First-principles data

Q: What does r²SCAN+U give for Ac$_{2}$NpO$_{5}$ (C2/c, no. 15)?
A: The cell volume per atom is 18 Å3/atom.